First-principles data

[DFT (r2SCAN)] (10-12)-oriented C5 Mo1 Ti4 surface (space group P6₃/mmc, No. 194): surface energy per unit area = 3.10 J m⁻²
[DFT (r2SCAN)] (21-31)-oriented Li2 Ni15 Sr2 surface (space group R-3m, No. 166): surface energy per unit area = 1.62 J m⁻²
[DFT (r2SCAN)] (10-13)-oriented Cu1 Rh3 Ti2 surface (space group P-3m1, No. 164): surface energy per unit area = 2.34 J m⁻²
[DFT (r2SCAN)] Dy2Cu12Ga5 (space group R-3m), (11-20) surface: surface energy per unit area = 1.33 J m⁻²
[DFT (r2SCAN)] MnP-type NiSi (space group Pnma), (011) surface, no spin: surface energy per unit area = 1.74 J m⁻²
[r2SCAN+rVV10] Na6BeO4 (space group P63mc), (10-10) surface: surface energy per unit area = 0.72 J m⁻²
[r2SCAN+rVV10] CsI5 (space group Cmcm), (112) surface: surface energy per unit area = 0.17 J m⁻²
[DFT (r2SCAN)] (001)-oriented beta-BaB₄O₇ surface: surface energy per unit area = 0.85 J m⁻²
[DFT (r2SCAN)] (001)-oriented Cu2 Ti1 Zr3 surface (space group P4mm, No. 99): surface energy per unit area = 1.69 J m⁻²
[DFT (r2SCAN)] (11-20)-oriented In1 O3 Pr1 surface (space group P6₃cm, No. 185): surface energy per unit area = 0.88 J m⁻²
[DFT (r2SCAN)] (103)-oriented Ag2 Hg1 Se4 Si1 surface (space group I-42m, No. 121): surface energy per unit area = 0.30 J m⁻²
[r2SCAN+rVV10] (110)-oriented chalcopyrite CdGeAs₂ surface: surface energy per unit area = 0.70 J m⁻²